At the DFT (r2SCAN) level, intermetallic ZrNb2Rh5 (space group No. 55) shows a states at the Fermi level per eV per atom of its element (Zr 4d) of 0.87, a states at the Fermi level per eV per atom of its element (Nb 4d) of 0.85 and a states at the Fermi level per eV per atom of its element (Rh 4d) of 0.47.
According to DFT (r2SCAN), intermetallic LaY2Al (space group No. 38) has a states at the Fermi level per eV per atom of its element (La 5d) of 1.10, a states at the Fermi level per eV per atom of its element (La 4f) of 0.14, a states at the Fermi level per eV per atom of its element (Y 4d) of 1.15 and a states at the Fermi level per eV per atom of its element (Al 3p) of 0.28.
According to DFT (r2SCAN), TiNiIrGa (space group I-4m2) has a states at the Fermi level per eV per atom of its element (Ti 3d) of 0.28, a states at the Fermi level per eV per atom of its element (Ni 3d) of 0.25, a states at the Fermi level per eV per atom of its element (Ir 5d) of 0.10, a states at the Fermi level per eV per atom of its element (Ga 4s) of 0.003 and a states at the Fermi level per eV per atom of its element (Ga 4p) of 0.087.
At the DFT (r2SCAN) level, La8In2Bi (space group C2/m) shows a states at the Fermi level per eV per atom of its element (La 5d) of 1.11, a states at the Fermi level per eV per atom of its element (La 4f) of 0.13, a states at the Fermi level per eV per atom of its element (In 5s) of 0.042, a states at the Fermi level per eV per atom of its element (In 5p) of 0.39, a states at the Fermi level per eV per atom of its element (Bi 6s) of 0.040 and a states at the Fermi level per eV per atom of its element (Bi 6p) of 0.20.